A substitutional Ta impurity at the Ir site in IrAl₃ [P6₃/mmc, no. 194] (with 12.5% tantalum) was studied in LDA, where its density of states within about 0.4 eV of the Fermi energy equals 0.211 states/eV per atom. A substitutional Ba impurity at the Sr site (14-fold site) in Sr₃Ag₂ [R3̄, no. 148] (with 5.56% barium) was studied in mBEEF, where its density of states within about 0.4 eV of the Fermi energy equals 0.744 states/eV per atom. A substitutional As impurity at the Se site (site 1 of 5) in Nb₂Mo₂S₃Se₅ [Cm, no. 8] (site fraction 1/15) was studied in TM, where its density of states within about 0.4 eV of the Fermi energy equals 0.469 states/eV per atom. WTi₅C₄Si₂ [P3m1, no. 156] was studied in r2SCAN, where its density of states within about 0.4 eV of the Fermi energy equals 0.291 states/eV per atom. CaNbO₃ [R3̄m, no. 166] was studied in optPBE-vdW, where its density of states within about 0.4 eV of the Fermi energy equals 0.254 states/eV per atom. Within optB88-vdW, Ru substituting for Ta in 1T-TaS2 [P-3m1] (25% Ru) is found to have a density of states within about 0.4 eV of the Fermi energy of 0.292 states/eV per atom. Within LDA, Hf₄SiC₂ [P2₁/m, no. 11] is found to have a density of states within about 0.4 eV of the Fermi energy of 0.417 states/eV per atom. Within r2SCAN, Si substituting for As in U2AsN2 [P-3m1] (25% Si) is found to have a density of states within about 0.4 eV of the Fermi energy of 0.803 states/eV per atom, a spin polarization ratio near the Fermi energy of 89.63 %, a total spin magnetic moment of the cell of 11 μ_B and a largest local magnetic moment (spin contribution) of 1.538 μ_B.